We ran r2SCAN on K3CoO2 (Pnma) and found that its volume is 21.4 Å³ per atom. We ran r2SCAN+rVV10 on Ho6MnTe2 (P-62m) and found that its volume is 26.4 Å³ per atom.